Simulation summary

DFT (r2SCAN) predicts that a free-standing [111] nanowire (d = 1.97 nm) of tantalum (Im-3m) (48 atoms per unit cell) has a broken-bond fraction of the ideal bulk-truncated structure (bulk bonds ≤ 3.44 Å) of 14 % and an undercoordinated atom fraction (as cut, before relaxation) of 44 %.
harmonic transition-state theory on r²SCAN+rVV10//rev-vdW-DF2 predicts that the reaction TaCp2N* → TaCp2* + N* on N-terminated ε-TaN(10-11) (remark: the same calculation in rev-vdW-DF2 missed its lab check on barriers; an adsorbate's ring lies on the surface, and has nearly left its metal; the saddle has no imaginary mode on a rigid slab; the barrier may be far too high, as the path may not begin at the reactant's lowest pose) has a lg(k_fwd/s⁻¹) at 200 °C of -4.6, a lg(k_fwd/s⁻¹) at 300 °C of -1.8 and a lg(k_fwd/s⁻¹) at 400 °C of 0.3.
HSE06//r²SCAN+rVV10 predicts that the removal of one surface atom as WO2F2(g) on m-WO3(001), clean before modification, with 0.9 O nm⁻² converted to 2 F each (1.08 nm² slab cell) (remark: not checked against measurements; an upper bound) has an energy required for removal at the least strongly held site found, any ligands being taken from the surface of 3.45 eV.
r²SCAN + T-matrix and Boltzmann transport predicts that a C substitutional on O (CO) in rutile tin dioxide (P4_2/mnm) (orientation-averaged, 1E20 defects/cm3, defect charge -1 e, 1 unpaired e⁻, free-carrier scattering not included) (remark: this method missed its lab check on dopants that give free carriers; leaves out scattering by the defect's spin or reorientation) has a lattice thermal conductivity κL at 300 K in the mass-only approximation for defect scattering of 47.0 W/m·K.
r²SCAN with HSE06 band edges gives Ta on Al's site in InAlP2 (P-4m2) (in the growth that favours it most, with chemical potentials relative to the elements of -1.85 eV for Ta and -1.29 eV for Al) (remark: not checked against measurements) a formation energy at the VBM for charge state +2 of 1.10 eV, a formation energy at the VBM for charge state +1 of 1.69 eV, a formation energy at the VBM for charge state 0 of 2.83 eV, a formation energy at the VBM for charge state -1 of 5.07 eV and a ΔHf (EF = E_VBM + Eg/2) of 2.83 eV.
r²SCAN molecular dynamics gives the recoil ejection of Al from the surface of AlN(10-10) surface without adsorbates (Al bonded to 4 N atoms of the slab and 0.76 Å lower than the highest atom, initial velocity along the outward normal, 0.93 nm² supercell, T = 0 K) (remark: not checked against measurements) an est. post-escape outward K.E. of Al (recoil energy 17.92 eV) of 0.81 eV and an est. post-escape outward K.E. of Al (recoil energy 19.72 eV) of 2.90 eV.
PBEsol on HSE06 geometries predicts that F on O's site next to N on O's site in HfZrO4 (Pc) (polar orthorhombic phase, Hf and Zr in alternate (001) planes, charge +1, spin 1/2, on the O site with 1 Hf and 2 Zr at a mean 2.11 Å and the O site with 2 Hf and 1 Zr at a mean 2.11 Å, about C1 symmetry, nucleus: Hf with 5 O at 2.04 to 2.20 Å, 1 N at 2.17 Å and 1 F at 2.31 Å, 2.17 Å from the atom with the most spin) (remark: this charge is never the stable one) has a net spin within the atom's Voronoi cell of -0.006 electrons.
LAK on r²SCAN geometries gives an O atom (bonded to 3 In at 2.03 to 2.13 Å) in amorphous multicomponent oxide with In, Ga and Zn cations in a mole ratio of 3:1:1 (pristine, quenched model 8) (remark: such values missed their lab check; a learned potential made the glass) a ¹⁷O quadrupolar coupling constant C_Q of 5.41 MHz.